Computed values

Compound & Symmetry & System & Functional & Remark & Result \\
\hline
C$_7$H$_3$IN$_4$ & P2$_1$, No. 4 & pressure: 1.5 GPa & r²SCAN+D4 & doubtful & average electron effective mass 4.51 m₀ \\
monoclinic Br4 Cl2 Rh1 Tl2 & #12 & - & PBEsol+DMFT & - & largest long-lived d-shell local moment in the paramagnetic state 0.194 μB; instantaneous d-shell moment (maximum over sites) 1.249 μB; quasiparticle mass enhancement 1.091 \\
CuHg$_2$GaS$_4$ & C2, No. 5 & - & BEEF-vdW & doubtful: the gap is so narrow that the bands may be crossed or inverted & calculated electronic band gap 0.02 eV \\
Mn3Pt2Fe3 & R-3m & at 1.5 GPa & PBEsol & not the ground state & magnetic moment 1.96 μ_B/atom \\
MgPtNiIn & F$\bar{4}$3m, No. 216 & +1% uniaxial strain parallel to [111] & PET-OMAD-S (machine-learned potential) & - & mean atomic volume 15.5 Å3/atom \\
C7H3F2N & P21/m & at 3 GPa & PET-OMAD-S+D3(BJ) (machine-learned potential) & without LO-TO splitting & highest Γ-point phonon frequency 3169 cm^-1 \\
Ga$_7$N$_3$As$_3$Sb & Imm2, No. 44 & +2% strain along the [100] axis, no transverse cell relaxation & r2SCAN & - & mean distance to the closest neighbouring atom 2.233 Å; min. As–1NN distance 2.394 Å; longest As bond length in the first coordination shell 2.401 Å \\
Cs$_2$RbNbOF$_5$ & I4mm, No. 107 & - & SevenNet-0 (machine-learned potential) & - & single-crystal elastic constant C11 38.41 GPa; single-crystal elastic constant C12 28.48 GPa; single-crystal elastic constant C13 11.81 GPa; single-crystal elastic constant C33 51.55 GPa; single-crystal elastic constant C44 -4.02 GPa \\